According to HSE06, Mg5Zn3Se8 (space group Cmm2) has a lattice parameter a of 8.266 angstrom, a length of lattice vector b of 8.269 angstrom and a unit cell dimension c of 11.73 angstrom.